According to PBE+D3(BJ), a (010)-oriented As1 Au1 Cl1 Li1 surface (space group Pmmn) (14.3 Å thick film) (remark: doubtful: it includes the strain energy of another functional's geometry) has an E_surf of 0.64 J m-2.
According to DFT-PBEsol, the (100) surface of AgCoAl (space group I4mm) (8.7 Å film) has an E_surf of 1.94 J m-2.
At the DFT-PBEsol level, a (10-10)-oriented N2 Nb1 Ta1 surface (space group P-3m1) (5.1 Å thick film) (remark: doubtful: it includes the strain energy of another functional's geometry) shows an E_surf of 2.47 J m-2.
At the PET-OMAD-S (machine-learned potential) level, a (10-10)-oriented As1 W1 surface (space group P6_3mc) (10.5 Å thick film) shows an E_surf of 0.12 J m-2.
At the SCAN level, a (110)-oriented half-Heusler ZrCoBi surface (8.8 Å thick film) (remark: doubtful: it includes the strain energy of another functional's geometry) shows an E_surf of 1.67 J m-2.
At the DFT-PBE level, the (010) surface of sinoite (disilicon dinitride oxide) (5.5 Å thick film) shows an E_surf of 1.99 J m-2.
According to BLYP, a (11-20)-oriented C2 Ta1 V1 surface (space group R-3m) (9.2 Å thick film) (remark: doubtful: it includes the strain energy of another functional's geometry) has an E_surf of 2.62 J m-2.
According to DFT (LDA), a (100)-oriented Ge2 Ni1 Zr1 surface (space group Pmn2_1) (5.9 Å thick film) has an E_surf of 1.57 J m-2.
At the DFT (LDA) level, a (101)-oriented Co1 Ni1 Si4 surface (space group P4/mmm) (12.3 Å thick film) shows an E_surf of 1.67 J m-2.
At the DFT-PBE level, the (100) surface of TiNb (space group Cmmm) (9.8 Å film) shows an E_surf of 1.91 J m-2.
According to MACE-MPA-0 (machine-learned potential), the (11-20) surface of GaAlNAs (space group P3m1) (7.1 Å film) has an E_surf of 0.24 J m-2.
At the MEAM (force field) level, the (001) surface of Pd2Ni3 (space group Immm) (19.9 Å film) shows an E_surf of 1.82 J m-2.
According to DFT-PBE, a (11-20)-oriented Co1 Fe1 Ni1 surface (space group P3m1) (5.0 Å thick film) has an E_surf of 2.28 J m-2.
At the DFT-r2SCAN level, a (10-10)-oriented wurtzite lithium chloride surface (3.4 Å thick film) (remark: doubtful: it includes the strain energy of another functional's geometry) shows an E_surf of 0.20 J m-2.
According to PET-MAD-S 1.6 (machine-learned potential), the (001) surface of Li4NF (space group I41/a) (9.8 Å film) has an E_surf of 0.75 J m-2.
At the revPBE+D3(BJ) level, the (11-20) surface of CuPt-ordered AlGaAs2 (space group R3m) (12.2 Å film) (remark: doubtful: it includes the strain energy of another functional's geometry) shows an E_surf of 0.99 J m-2.
According to DFT-r2SCAN, a (010)-oriented Ni2 Pd3 Pt1 Si3 surface (space group Amm2) (10.6 Å thick film) has an E_surf of 1.98 J m-2.
At the AM05 level, a (100)-oriented In1 N4 Sc3 surface (space group I4/mmm) (6.8 Å thick film) (remark: doubtful: it includes the strain energy of another functional's geometry) shows an E_surf of 1.19 J m-2.
At the DFT-r2SCAN level, a (10-10)-oriented In3 Ni2 surface (space group P-3m1) (11.3 Å thick film) (remark: doubtful: it includes the strain energy of another functional's geometry) shows an E_surf of 1.38 J m-2.
According to DFT-PBEsol, a (010)-oriented Co1 Pt2 Rh1 surface (space group C2/m) (8.1 Å thick film) has an E_surf of 2.45 J m-2.
According to DFT-PBE, a (100)-oriented Si1 V1 Zr1 surface (space group P4/nmm) (3.7 Å thick film) has an E_surf of 2.40 J m-2.
At the WC level, a (11-20)-oriented Cd1 Se1 Te1 Zn1 surface (space group R3m) (6.4 Å thick film) (remark: doubtful: it includes the strain energy of another functional's geometry) shows an E_surf of 0.35 J m-2.
According to PET-OMAD-S (machine-learned potential), the (001) surface of zirconium monosulfide (ZrS) (space group P4/nmm) (16.1 Å thick film) has an E_surf of 0.28 J m-2.
At the DFT (LDA) level, the (100) surface of stishovite (silica) (space group P4_2/mnm) (8.5 Å thick film) shows an E_surf of 1.74 J m-2. In experiments on SiO2 (amorphous), the mean surface energy is 0.259 J/m² (296 K, heat of solution).
At the DFT-PBEsol level, the (110) surface of copper (Cu) (8.8 Å thick film) shows an E_surf of 1.92 J m-2. As measured, Cu (Fm-3m) has a mean surface energy of 1.78 J/m².
According to DFT-r2SCAN, the (100) surface of zirconia (ZrO2) (space group Pca2_1) (10.5 Å thick film) (remark: doubtful: the cells may differ in a second way, such as a distortion that only some of them made, so their differences needn't come from the stated change) has an E_surf of 1.45 J m-2. As measured, ZrO2 (monoclinic, P21/c) has a mean surface energy of 2.9 J/m² (surface enthalpy, hydrated surface, averaged over facets, calorimetry on nanoparticles).
According to PET-OMat-S (machine-learned potential), a (10-10)-oriented Pb3 Se1 Te2 surface (space group P-3m1) (11.6 Å thick film) has an E_surf of 0.32 J m-2.
According to DFT-PBE, the (100) surface of LaRhSi3 (space group I4mm) (6.4 Å film) has an E_surf of 1.14 J m-2.
At the rev-vdW-DF2 level, a (100)-oriented Ge2 Ir1 Pt1 surface (space group Pmn2_1) (3.7 Å thick film) (remark: doubtful: it includes the strain energy of another functional's geometry) shows an E_surf of 1.20 J m-2.
At the DFT-PBE level, a (010)-oriented As1 Nb2 P1 surface (space group Imm2) (5.1 Å thick film) (remark: doubtful: it includes the strain energy of another functional's geometry) shows an E_surf of 2.54 J m-2.
At the SevenNet-l3i5 (machine-learned potential) level, the (001) surface of cadmium metastannate (CdSnO3) (space group C2/m) (14.1 Å thick film) shows an E_surf of 0.84 J m-2.
At the PET-MAD-S 1.6 (machine-learned potential) level, a (111)-oriented L12 Zr3Al surface (7.5 Å thick film) shows an E_surf of 1.79 J m-2.